{"formula": "α-quartz SiO2(0001) with 9.7 geminal silanols per nm²", "case": "band of the antisymmetric deformation of CH3 bonded to Si (6 modes per cell) at the reacting site after the step O-H* + SiMe3(NMe2) → O-SiMe3* + HNMe2, 1.4 nm² cell", "xc": "DFT (PBEsol)", "remark": "not checked against measurements; the product may have lower forms; rough, from few k-points", "infrared intensity (per cell, summed over both in-plane directions) [km/mol]": 4.3}
{"formula": "hydroxylated alpha-Al2O3 (0001) carrying 15.3 × 10¹⁴ bridging OH/cm²", "case": "band of the umbrella of CH3 bonded to Al (the lower in wavenumber of 2 such; one mode per cell) at the reacting site after the step O-SiMe3* + Al2Me6 → O-Al2Me5* + SiMe4 (earlier: SiMe3(NMe2) binds at O-H and loses NMe2 as HNMe2), 1.4 nm² cell", "xc": "r2SCAN+rVV10", "remark": "not checked against measurements; the product may have lower forms", "infrared intensity (per cell, field normal to the surface) [km/mol]": 26}
{"formula": "adsorbate-free β-Ga2O3(010) surface", "case": "band of the Hf-O stretch of O bonded to two Ga and Hf (mixed with the Ga-O stretch of O bonded to two Ga and Hf; skeletal bend at Ga bonded to five O; one mode per cell) at the reacting site after the step HfCl4 → HfCl3* + Cl*, 1.4 nm² cell", "xc": "r2SCAN+rVV10", "remark": "not checked against measurements; other bonds also changed, which the equation doesn't show; the product may have lower forms", "infrared intensity (per cell, field normal to the surface) [km/mol]": 26}
{"formula": "clean Ir(111) surface", "case": "band of the antisymmetric N-C stretch of CH3 bonded to N (mixed with the rock of CH3 bonded to N; the lower in wavenumber of 2 such; one mode per cell) at the reacting site before the step NMe2* + H* → HNMe2 (earlier: HNMe2 dissociates at a bond to H), 1.0 nm² cell", "xc": "r2SCAN+rVV10", "remark": "not checked against measurements", "infrared intensity (per cell, field normal to the surface) [km/mol]": 0.0}